First-principles data

With DFT (r2SCAN), we obtain for NiTi4S8 (space group C2/m) a volumetric mass density of 3.67 g cm⁻³, a formation energy with respect to competing phases of -2 meV atom⁻¹, an E_coh per atom of 5.04 eV per atom and a density of states at the Fermi level of 0.33 per eV per atom.

With DFT (r2SCAN), we obtain for Ti3Rh2Cd3 (space group P-62m) (remark: the magnetic order is undecided) a net magnetic moment μ of 0.0 μ_B/atom.

With hybrid DFT (HSE06), we obtain for TlIn2GaTe4 (space group I222) a volume per atom of 32 Å^3/atom.

With hybrid DFT (HSE06), we obtain for KIn5Se8 (space group C2/m) a calculated smallest valence-to-conduction band separation at the same k-point of 1.55 eV and a calculated E_gap with SO coupling of 1.42 eV.